Zr2Ni2Ag [P4/mbm], (100) surface, no spin by DFT-r2SCAN => surface energy 2.0 J/m²
Ti₃GeO [Cmcm] by DFT-r2SCAN => formation energy -1.5 eV per atom
ScAl₇N₈(001) slab [Cm] by r2SCAN+rVV10 => semilocal electron affinity 0.96 eV, semilocal ionisation energy 5.59 eV
In₅SnSb₃Te(03-1) slab [P1] by the study of adsorption in HSE06+D4 (starting from r2SCAN's structures) (remark: on one of two sides that nearly tie) => adsorption energy of H by HSE06+D4 0.43 eV
TlTaO4 [P2/c] by DFT-r2SCAN => volume 13 Å³ per atom
Rb₂Ti₆O₁₃ [C2/m], neutral vacant oxygen site (Va_O), O-rich by DFT-r2SCAN => formation energy 5.5 eV
LiAgSiF₆ [P-31c] by DFT-HSE06 => computed least direct gap 5.39 eV
YMoO₃ [Pnma], gap: HSE06, wavelength: 589, thickness: 500 by r2SCAN+U => computed Kane energy of the transition across the least direct gap 0.16 eV
α-Si₃N₄ [P31c], oxygen interstitial (Oᵢ) by DFT-r2SCAN (remark: with the framework broken) => binding energy of one added O atom -1.45 eV
perovskite YScO₃ by r2SCAN0 => computed band gap 7.5 eV; vs measured: YScO3 (amorphous): band gap = 6.0 eV (film)
Sn₂Te₅ [C2/m] by DFT-HSE06 => computed band gap 0.0 eV
HgGa₄P₄Se [R3m] by the study of doping limits (r2SCAN, against HSE06's band edges) => n-type doping limit below the conduction-band bottom 0.64 eV, p-type doping limit above the valence-band top 0.54 eV, higher doping limit 0.64 eV